First-principles data

We ran GAM on the vanadium manganese copper silicide V10MnCuSi4 [I-42m, No. 121] (remark: doubtful: it includes the strain energy of another functional's geometry) and found that its E_mix (ref. V5MnSi2 and V5CuSi2, both P-4m2) is -6.642 meV per atom.